First-principles data

## TiV₂Ir (Ama2), Ir-193 Moessbauer spectrometry
r²SCAN results
quadrupole splitting (Ir): 0.42 mm/s
field gradient Vzz (Ir): 2.72 ×10²¹ V/m²
field gradient's asymmetry (Ir): 0.17

## Hf₂V₃Pt (R3̄m)
r²SCAN results
width of hyperbolic range: 0.00 eV

## Ag3NSeO3 (R3c), O on N's site, in equilibrium with the phases into which the crystal would decompose
r2SCAN with HSE06 band edges results
remark: further charges may be stable; Its formation energy is below zero at every Fermi level, so either the crystal takes up this defect in bulk, or a competing phase that would limit it isn't listed
formation energy with Fermi level in mid gap: -1.35 eV

## CrPdPt₄ (Pmmm)
r²SCAN results
field gradient's asymmetry (Cr): 0.53

## full-Heusler Fe2NbAl (Fm-3m), electrons
HSE06 with spin–orbit coupling results
highest power factor over relaxation time (300 K): 5.9 ×10¹⁰ W/(m K² s)
highest power factor over relaxation time (600 K): 16 ×10¹⁰ W/(m K² s)
highest power factor over relaxation time (900 K): 27 ×10¹⁰ W/(m K² s)

## corundum-type In2O3, Pr incorporated on the In sublattice, in the growth that favours it most
r2SCAN with HSE06 band edges results
formation energy with Fermi level at valence band top (charge +1): 0.42 eV

## LaAsOSe₂ (P4/nmm)
r2SCAN+rVV10 shifted to the HSE06 gap results
onset of direct absorption at 10 per μm: 0.68 eV
direct absorption at 589 nm: 62 per μm

## CoIn2 on ZnO(10-10)
r²SCAN results
interface energy: 0.81 J/m²

## Mg₆Ir₂Pd (P3̄m1)
r²SCAN results
field gradient Vzz (Ir): -3.62 ×10²¹ V/m²
field gradient's asymmetry (Ir): 0.00
quadrupole coupling size (Ir): 71.5 MHz
highest NQR line (Ir): 35.7 MHz

## Cu₂InBr₈ (C2/m)
HSE06 results
calculated band gap: 0.4 eV

## Cs₃K₂IrO₆ (C2/m)
r²SCAN results
spin wave stiffness: 108 meV Å²
exchange stiffness: 0.37 pJ/m

## M'-LuTaO₄, Cl substituting for O (Cl(O)), Wyckoff position 4g (0.25, 0.08, 0.59), chemical potential limit giving the lowest defect formation energy
r2SCAN with HSE06 band edges results
remark: further charges may be stable
formation energy with Fermi level in mid gap: 1.01 eV